First-principles data

Formula & Space group & System & Functional & Remark & Result \\
\hline
vanadium dioxide(M1) & P2$_{1}$/c & (11-1) surface plane & r²SCAN+U & - & E$_{ad}$ of H$_{2}$O on a metal(loid) cation -0.84 eV; E$_{ad}$ of CO on a metal(loid) cation -0.39 eV; CO adsorption energy minus H$_{2}$O adsorption energy on a metal/metalloid cation 0.46 eV \\
monoclinic BaCaVO(PO$_{4}$)$_{2}$ (10-2) surface & P2$_{1}$/c & - & r²SCAN+U & - & E$_{ad}$ of H$_{2}$O on a metal(loid) cation -0.93 eV; E$_{ad}$ of CO on a metal(loid) cation -0.34 eV; CO adsorption energy minus H$_{2}$O adsorption energy on a metal/metalloid cation 0.59 eV \\
Y3VO6 & R-3 & (21-34) surface & r²SCAN+U & with the H2O split & E$_{ad}$ of H$_{2}$O on a metal(loid) cation -1.92 eV; H$_{2}$O adsorption energy minus NH$_{3}$ adsorption energy on a metal/metalloid cation -0.64 eV \\
Ba3Y2O6 & I4/mmm & (001) surface & r2SCAN & with the H2O split & E$_{ad}$ of H$_{2}$O on a metal(loid) cation -1.61 eV \\
orthorhombic Fe$_{2}$GaO$_{2}$(BO$_{3}$) & Pbam & (001) surface plane, on: cation, u: Fe 4.5 & r²SCAN+U with 4.5 eV on Fe & with the H2O split & E$_{ad}$ of H$_{2}$O on a metal(loid) cation -1.02 eV; H$_{2}$O adsorption energy minus NH$_{3}$ adsorption energy on a metal/metalloid cation 0.11 eV \\
tetragonal Cu$_{2}$MgO$_{4}$ (001) surface & I4$_{1}$/amd & - & r2SCAN & - & E$_{ad}$ of H$_{2}$O on a metal(loid) cation -0.52 eV; E$_{ad}$ of NH$_{3}$ on a metal(loid) cation -0.61 eV; H$_{2}$O adsorption energy minus NH$_{3}$ adsorption energy on a metal/metalloid cation 0.09 eV \\
zircon-type terbium vanadate (100) surface & - & - & r2SCAN & - & E$_{ad}$ of H$_{2}$O on a metal(loid) cation -0.89 eV; E$_{ad}$ of NH$_{3}$ on a metal(loid) cation -0.99 eV; H$_{2}$O adsorption energy minus NH$_{3}$ adsorption energy on a metal/metalloid cation 0.10 eV \\
ZnCr2O4 & Fd-3m & (100) surface & r²SCAN+U & - & E$_{ad}$ of H$_{2}$O on a metal(loid) cation -1.45 eV; E$_{ad}$ of NH$_{3}$ on a metal(loid) cation -1.47 eV; H$_{2}$O adsorption energy minus NH$_{3}$ adsorption energy on a metal/metalloid cation 0.01 eV \\
ilmenite-type MgMnO$_{3}$ (0001) surface & - & - & r²SCAN+U & - & E$_{ad}$ of H$_{2}$O on a metal(loid) cation -1.19 eV; E$_{ad}$ of NH$_{3}$ on a metal(loid) cation -1.34 eV; H$_{2}$O adsorption energy minus NH$_{3}$ adsorption energy on a metal/metalloid cation 0.15 eV \\
spiroffite (Mn$_{2}$Te$_{3}$O$_{8}$) & - & (001) surface plane & r²SCAN+U & with the H2O split & E$_{ad}$ of H$_{2}$O on a metal(loid) cation -0.52 eV; H$_{2}$O adsorption energy minus NH$_{3}$ adsorption energy on a metal/metalloid cation 0.13 eV \\
BaSr7Mn2Ti6O24 & Amm2 & (011) surface, on: cation & r²SCAN+U & with the H2O split & E$_{ad}$ of H$_{2}$O on a metal(loid) cation -1.25 eV; H$_{2}$O adsorption energy minus NH$_{3}$ adsorption energy on a metal/metalloid cation -0.18 eV \\
monoclinic NaSn$_{2}$VO$_{6}$ (110) surface & P2$_{1}$/c & on: cation & r²SCAN+U & - & E$_{ad}$ of H$_{2}$O on a metal(loid) cation -1.17 eV; E$_{ad}$ of NH$_{3}$ on a metal(loid) cation -1.39 eV; H$_{2}$O adsorption energy minus NH$_{3}$ adsorption energy on a metal/metalloid cation 0.22 eV \\
orthorhombic Sr$_{2}$MoO$_{4}$ (001) surface & Cmce & on: cation & r²SCAN+U & with the H2O split & E$_{ad}$ of H$_{2}$O on a metal(loid) cation -1.46 eV \\
tetragonal Zn$_{3}$CoFe$_{8}$O$_{16}$ (001) surface & P-4m2 & - & r²SCAN+U & - & E$_{ad}$ of H$_{2}$O on a metal(loid) cation -1.35 eV; E$_{ad}$ of NH$_{3}$ on a metal(loid) cation -1.40 eV; H$_{2}$O adsorption energy minus NH$_{3}$ adsorption energy on a metal/metalloid cation 0.05 eV \\
rhombohedral V$_{3}$MoO$_{6}$ (01-12) surface & R3 & - & r²SCAN+U & - & E$_{ad}$ of H$_{2}$O on a metal(loid) cation -1.35 eV; E$_{ad}$ of NH$_{3}$ on a metal(loid) cation -1.51 eV; H$_{2}$O adsorption energy minus NH$_{3}$ adsorption energy on a metal/metalloid cation 0.16 eV \\
cubic gadolinium ruthenate (211) surface & Fd-3m & on: cation & r2SCAN & - & E$_{ad}$ of H$_{2}$O on a metal(loid) cation -1.55 eV \\
orthorhombic CaMoO$_{3}$ (110) surface & Pnma & - & r²SCAN+U & with the H2O split & E$_{ad}$ of H$_{2}$O on a metal(loid) cation -1.88 eV; H$_{2}$O adsorption energy minus NH$_{3}$ adsorption energy on a metal/metalloid cation -0.45 eV \\
monoclinic Ba$_{3}$Mo$_{2}$O$_{8}$ (20-1) surface & C2 & - & r²SCAN+U & - & E$_{ad}$ of H$_{2}$O on a metal(loid) cation -0.88 eV; E$_{ad}$ of CO on a metal(loid) cation -0.32 eV; CO adsorption energy minus H$_{2}$O adsorption energy on a metal/metalloid cation 0.56 eV \\
monoclinic Li$_{3}$Al$_{2}$VO$_{6}$ (131) surface & C2/m & - & r2SCAN & with the H2O split & E$_{ad}$ of H$_{2}$O on a metal(loid) cation -0.94 eV; CO adsorption energy minus H$_{2}$O adsorption energy on a metal/metalloid cation 0.00 eV \\
monoclinic Ga$_{4}$V$_{2}$O$_{9}$ (100) surface & C2/m & on: cation & r²SCAN+U & - & E$_{ad}$ of H$_{2}$O on a metal(loid) cation -0.83 eV; E$_{ad}$ of NH$_{3}$ on a metal(loid) cation -1.11 eV; H$_{2}$O adsorption energy minus NH$_{3}$ adsorption energy on a metal/metalloid cation 0.28 eV \\
KV3O7 & Pmmn & (001) surface, on: cation & r²SCAN+U & - & E$_{ad}$ of H$_{2}$O on a metal(loid) cation -0.60 eV; E$_{ad}$ of NH$_{3}$ on a metal(loid) cation -0.50 eV; H$_{2}$O adsorption energy minus NH$_{3}$ adsorption energy on a metal/metalloid cation -0.10 eV \\
orthorhombic Ca$_{2}$In$_{2}$O$_{5}$ (001) surface & Pnma & - & r2SCAN & with the H2O split & E$_{ad}$ of H$_{2}$O on a metal(loid) cation -2.20 eV; CO adsorption energy minus H$_{2}$O adsorption energy on a metal/metalloid cation 1.84 eV \\
trigonal Ti$_{2}$V$_{4}$O$_{9}$ (0001) surface & P-3c1 & - & r²SCAN+U & with the H2O split & E$_{ad}$ of H$_{2}$O on a metal(loid) cation -0.92 eV; H$_{2}$O adsorption energy minus NH$_{3}$ adsorption energy on a metal/metalloid cation 0.06 eV \\
α-YDS (001) surface & - & - & r2SCAN & - & E$_{ad}$ of H$_{2}$O on a metal(loid) cation -1.09 eV; E$_{ad}$ of NH$_{3}$ on a metal(loid) cation -1.08 eV; H$_{2}$O adsorption energy minus NH$_{3}$ adsorption energy on a metal/metalloid cation -0.01 eV \\
monoclinic Ti$_{2}$VO$_{5}$ (100) surface & C2/c & on: cation & r²SCAN+U & - & E$_{ad}$ of H$_{2}$O on a metal(loid) cation -1.25 eV; E$_{ad}$ of NH$_{3}$ on a metal(loid) cation -1.18 eV; H$_{2}$O adsorption energy minus NH$_{3}$ adsorption energy on a metal/metalloid cation -0.07 eV \\